Simulation summary

MoC [P-6m2], Bi dissolved, element-rich limits at μi = μi(pure element) or where a vacancy formation energy reaches zero, other compounds neglected | r2SCAN (remark: this method missed its lab check; this route is in doubt) | equilibrium activation energy Q for diffusion via Mo vacancies in the Mo-rich limit, measured from its lowest-energy site 8.23 eV | activation energy for Mo-vacancy-mediated diffusion at equilibrium under C-rich conditions, referenced to the most stable site 7.80 eV
MoP [P-6m2], Ti dissolved, element-rich limits at μi = μi(pure element) or where a vacancy formation energy reaches zero, other compounds neglected | PBEsol on r2SCAN geometries (remark: the same calculation in r2SCAN missed its lab check; this route is in doubt) | equilibrium activation energy Q for diffusion via Mo vacancies in the Mo-rich limit, measured from its lowest-energy site 6.55 eV | activation energy for Mo-vacancy-mediated diffusion at equilibrium under P-rich conditions, referenced to the most stable site 5.03 eV
Mo3Al [Pm-3n], Ti dissolved, element-rich limits at μi = μi(pure element) or where a vacancy formation energy reaches zero, other compounds neglected | optB86b-vdW on r2SCAN geometries (remark: the same calculation in r2SCAN missed its lab check; this route is in doubt) | equilibrium activation energy Q for diffusion via Mo vacancies in the Mo-rich limit, measured from its lowest-energy site 6.48 eV | activation energy for Mo-vacancy-mediated diffusion at equilibrium under Al-rich conditions, referenced to the most stable site 6.18 eV